Computed values

Q: What does DD-PBE0 on HSE06 geometries give for Lu on Hf's site next to Y on Hf's site in monoclinic HfO2 (space group P21/c) (charge -1, spin 1/2, about C1 symmetry, nucleus: Lu with 7 O at 2.16 to 2.29 Å, part of the defect, 2.24 Å from the atom with the most spin) (remark: this charge is never the stable one)?
A: The net spin on the atom (in its Voronoi cell) is -0.001 electrons.